Simulation summary

r2SCAN meta-GGA predicts that Mg at the [1-100](11-21) STGB in hcp Ru (tilt axis [1-100], boundary plane (11-21)) (most stable site, one solute atom per 0.84 nm²) has a distance from the Mg solute to the nearest Ru atom of 2.59 Å, a Bader charge on the Mg solute atom of 1.59 e and an atomic volume of the Mg solute (Voronoi) of 14.4 Å^3. r2SCAN meta-GGA predicts that Mg_Ru at the Σ3 (112)[1-10] STGB in CsCl-type RuAl (most stable site, one solute atom per 0.87 nm²) (remark: the host has moments that may be an artifact) has a distance from the Mg solute to the nearest Ru atom of 2.59 Å, a distance from the Mg solute to the nearest Al atom of 2.65 Å, a Bader charge on the Mg solute atom of 1.57 e and an atomic volume of the Mg solute (Voronoi) of 14.8 Å^3.